Computed values

HSE06 with spin–orbit coupling run on interface of Al₀.₂₅Ga₀.₇₅As₀.₀₆₂₅Sb₀.₉₃₇₅ with In₀.₇₅Ga₀.₂₅As grown on GaSb(001) finished: band offset CBM(In₀.₇₅Ga₀.₂₅As) − CBM(Al₀.₂₅Ga₀.₇₅As₀.₀₆₂₅Sb₀.₉₃₇₅) = -1.006 eV, band offset VBM(Al₀.₂₅Ga₀.₇₅As₀.₀₆₂₅Sb₀.₉₃₇₅) − VBM(In₀.₇₅Ga₀.₂₅As) = 0.372 eV, calculated Eg(Al₀.₂₅Ga₀.₇₅As₀.₀₆₂₅Sb₀.₉₃₇₅) = 0.827 eV, calculated Eg(In₀.₇₅Ga₀.₂₅As) = 0.194 eV
r²SCAN+rVV10 with HSE06 band edges run on zinc-blende ZnTe (110)/rhombohedral RbLuO₂ (101̄4) junction finished: band offset VBM(ZnTe) − VBM(RbLuO₂) = 1.10 eV, band offset CBM(ZnTe) − CBM(RbLuO₂) = -2.04 eV
r²SCAN+rVV10 with HSE06 band edges run on Ia-3d Y3Al5O12(110) on P42/mnm GeO2(100) finished: band offset VBM(Y₃Al₅O₁₂) − VBM(GeO₂) = 2.14 eV, band offset CBM(Y₃Al₅O₁₂) − CBM(GeO₂) = 4.63 eV
r²SCAN+rVV10 run on orthorhombic CaTi₂O₄ (001) on a trigonal BaSb₂O₆ (112̄0) substrate finished: minimum interfacial distance = 1.70 Å, interface dipole potential = -1.75 eV
r²SCAN with HSE06 band edges run on H-terminated diamond (111) with a PdCu overlayer (remark: this method failed its lab check) finished: n-type Schottky barrier = 4.71 eV, p-type Schottky barrier = 0.59 eV
r²SCAN with HSE06 band edges run on Ge (001) with a TiRh₃ overlayer (remark: this method failed its lab check) finished: n-type Schottky barrier = 0.62 eV, p-type Schottky barrier = 0.03 eV
r²SCAN run on Nb on BP(110) finished: interfacial energy γ = 0.44 J/m²
r²SCAN+rVV10 with HSE06 band edges run on Cu (111)/ZrO2-terminated BaZrO₃ (001) (cubic perovskite type) finished: n-type Schottky barrier = 1.68 eV
r²SCAN+rVV10 run on cubic ScN (100) on a hexagonal ZnO (101̄0) substrate finished: work of interfacial separation = 1.39 J/m², minimum interfacial distance = 2.10 Å, interface dipole potential = -1.10 eV
HSE06 with spin–orbit coupling run on interface of Si₀.₃₇₅Ge₀.₆₂₅ with Ge grown on Si(110) finished: band offset CBM(Ge) − CBM(Si₀.₃₇₅Ge₀.₆₂₅) = 0.013 eV, band offset VBM(Si₀.₃₇₅Ge₀.₆₂₅) − VBM(Ge) = -0.416 eV, calculated Eg(Si₀.₃₇₅Ge₀.₆₂₅) = 0.575 eV, calculated Eg(Ge) = 0.173 eV
r²SCAN run on AlN (0001) with a Nb₃In overlayer finished: interfacial energy γ = 1.96 J/m²
r²SCAN+rVV10 run on cubic Fe (110) on an orthorhombic YSi (010) substrate finished: work of interfacial separation = 2.69 J/m², minimum interfacial distance = 2.39 Å, ΔΦ (Fe relative to YSi) = 2.67 eV
r²SCAN+rVV10 with HSE06 band edges run on orthorhombic V₂C (010) on cubic Ca₃SnO (110) (remark: this method failed a lab check: a barrier's change between two metals on one substrate) finished: n-type Schottky barrier = 0.54 eV, p-type Schottky barrier = -0.30 eV
r²SCAN run on In₀.₂₅Ga₀.₇₅N on GaN(0001) with F incorporated interstitially at the interface, 2.85×10¹⁴ cm⁻² finished: energy of an interstitial in bulk GaN relative to the main interface site = 0.65 eV, energy of an interstitial at the interface relative to the main interface site = 0.00 eV, energy of an interstitial in bulk In₀.₂₅Ga₀.₇₅N relative to the main interface site = -0.03 eV
r²SCAN+rVV10 with HSE06 band edges run on P4/nmm SnO(001) on P-3m1 SnSe2(0001) finished: band offset VBM(SnO) − VBM(SnSe₂) = 1.22 eV, band offset CBM(SnO) − CBM(SnSe₂) = 0.20 eV
r²SCAN+rVV10 run on Co (0001)/RuO₂ (110) (rutile type) (remark: this method failed its lab check) finished: work of separation (WoS) = 2.43 J/m², adhesion work (no more than twice the surface energy of the metal) = 2.43 J/m², contact angle (CA) = 93 degrees
r²SCAN+rVV10 run on Pm-3m TbZn(110) on I4/mmm NbGa3(112) finished: work of interfacial separation = 2.71 J/m², minimum interfacial distance = 2.52 Å, ΔΦ (TbZn relative to NbGa₃) = -0.65 eV
r²SCAN run on GaN with an amorphous Hf₀.₅Ti₀.₅O₁.₄₅N₀.₃₆ overlayer (remark: a learned potential made the glass) finished: ρ (insulator) = 6.554 g/cc, electronic dielectric constant of the gate insulator = 5.238
r²SCAN run on F as an interstitial at the interface of AlAs on GaAs(001), 0.78×10¹⁴ per cm² finished: segregation energy E_seg from the GaAs interior = -0.82 eV, segregation energy E_seg from the AlAs interior = -0.15 eV
HSE06 with spin–orbit coupling run on In0.25Ga0.75N/In0.125Ga0.875N on Mg0.25Zn0.75O(0001) (remark: this method failed a lab check: barrier for holes) finished: band offset VBM(In₀.₂₅Ga₀.₇₅N) − VBM(In₀.₁₂₅Ga₀.₈₇₅N) = 0.108 eV
r²SCAN+rVV10 run on Fm-3m LaH2(110) on P63mc ZnO(11-20) (remark: this method failed a lab check: work of separation) finished: work of interfacial separation = 1.88 J/m²
HSE06 with spin–orbit coupling run on interface of In₀.₅Ga₀.₅As₀.₅₆₂₅P₀.₄₃₇₅ with In₀.₈₁₂₅Al₀.₁₈₇₅As₀.₀₆₂₅P₀.₉₃₇₅ grown on InAs₀.₀₆₂₅P₀.₉₃₇₅(001) finished: band offset CBM(In₀.₈₁₂₅Al₀.₁₈₇₅As₀.₀₆₂₅P₀.₉₃₇₅) − CBM(In₀.₅Ga₀.₅As₀.₅₆₂₅P₀.₄₃₇₅) = 0.297 eV, band offset VBM(In₀.₅Ga₀.₅As₀.₅₆₂₅P₀.₄₃₇₅) − VBM(In₀.₈₁₂₅Al₀.₁₈₇₅As₀.₀₆₂₅P₀.₉₃₇₅) = 0.355 eV, calculated Eg(In₀.₅Ga₀.₅As₀.₅₆₂₅P₀.₄₃₇₅) = 0.952 eV, calculated Eg(In₀.₈₁₂₅Al₀.₁₈₇₅As₀.₀₆₂₅P₀.₉₃₇₅) = 1.604 eV
r²SCAN+rVV10 run on tetragonal TiAl (001) on a NaCl-type ThGe (100) substrate finished: work of interfacial separation = 2.88 J/m², minimum interfacial distance = 2.62 Å, ΔΦ (TiAl relative to ThGe) = 0.76 eV
r²SCAN+rVV10 with HSE06 band edges run on monolayer WSeTe stacked on monolayer MoSSe (remark: this method failed a lab check: barrier for holes) finished: band offset VBM(MoSSe) − VBM(WSeTe) = -0.866 eV
r²SCAN+rVV10 with HSE06 band edges run on Fm-3m CoO(100) on Pbcn Rh2S3(100) finished: band offset VBM(CoO) − VBM(Rh₂S₃) = -0.67 eV, band offset CBM(CoO) − CBM(Rh₂S₃) = 1.80 eV
HSE06 run on cubic AlSb (110)/chalcopyrite AgGaTe₂ (110) junction, coincidence cell 3 (remark: this method missed its lab check) finished: band offset VBM(AlSb) − VBM(AgGaTe₂) = 0.19 eV, band offset CBM(AlSb) − CBM(AgGaTe₂) = 0.68 eV
r²SCAN+rVV10 with HSE06 band edges run on tetragonal Ta₂Ni (101) on chalcopyrite CuInTe₂ (103) (remark: this method failed a lab check: a barrier's change between two metals on one substrate) finished: n-type Schottky barrier = 0.51 eV, p-type Schottky barrier = 0.32 eV
r²SCAN+rVV10 with HSE06 band edges run on HfSe2 on MoSe2 finished: band offset CBM(HfSe₂) − CBM(MoSe₂) = -0.906 eV
r²SCAN+rVV10 with HSE06 band edges run on cubic BN (100)/cubic CrN (100) junction finished: band offset VBM(BN) − VBM(CrN) = -0.62 eV, band offset CBM(BN) − CBM(CrN) = 3.56 eV
r²SCAN+rVV10 run on I4/mmm WSi2(110) on P-3m1 La2O3(0001) finished: minimum interfacial distance = 2.03 Å, interface dipole potential = 1.26 eV
r²SCAN run on film of crystalline Hf₃WN₄ on amorphous HfO₂, interfacial oxygen 7 nm⁻² (remark: a learned potential made the glass) finished: vacuum work function of the separated metal slab = 5.535 eV
r²SCAN+rVV10 run on Sr (111)/ScN (001) (rock salt type) finished: interfacial spacing d = 2.78 Å